Calculated properties

r²SCAN+rVV10 run on hydroxylated monoclinic HfO2(-111), with 2.3 terminal OH, 2.3 bridging OH and 2.3 H2O per nm², surface O atom (bonded to H and Hf, and to Al of the adsorbate; 0.2 Å below the adsorbate-free surface's top heavy atom) beside the adsorbed product of the step O-H* + AlMe3 → O-AlMe2* + CH4, coverage 0.76 per nm² (remark: the product may have lower forms) finished: r(O-H) = 0.96 Å, r(O-Hf) = 2.18 Å, O–Al bond length to the adsorbate = 1.85 Å